Calculated properties

Q: What does r2SCAN give for a neutral Hf-on-Zn antisite (site 2 of 2) in Hf4CuZn3 (space group P4/mmm) (32-atom cell)?
A: The average outward displacement of the defect's nearest neighbors is 0.048 Å and the maximum host-atom displacement is 0.198 Å.

Q: What does r2SCAN give for Zr3Hf2TiGeSi2 (space group Amm2)?
A: The mean nearest-neighbour (NN) distance of hafnium for a coordination number of 12 is 3.022 Å.